DFT-HSE06 gives triclinic Li3CuHgZnSnSiS8 [No. 1] a calculated least direct gap of 2.37 eV and a calculated band gap with spin-orbit coupling of 2.37 eV.
DFT-r2SCAN predicts that triclinic SrPd5Pt3TlSi8 [No. 1] has a formation energy of -0.61 eV per atom.
DFT-r2SCAN predicts that a (10-12)-oriented hexagonal ThZr2 surface [No. 191] has a surface energy of 1.58 J/m².
r2SCAN+D4 gives trigonal LaC9 [No. 164] a volume of 10.4 Å³ per atom.